1. (110) monoclinic AlCu surface [C2/m, monoclinic], outer planes as cut: Al/Cu/Cu/Cu at depths of 0.0/0.2/0.6/1.0 Å, axes: 12.1 × 4.1 × 6.9 Å: rev-vdW-DF2 (remark: not checked against measurements) surface energy (at mid-range chemical potentials) 1.60 J/m², surface energy (Al-poor limit) 1.58 J/m², surface energy (Al-rich limit) 1.62 J/m²
2. I41/amd TiO2 (anatase) as a freestanding (101) slab 3 cation layers thick, before adsorption: r²SCAN+rVV10 (remark: not checked against measurements) surface energy (mean of both faces) 0.82 J/m², magnitude of the difference between its faces' vacuum levels 0.00 eV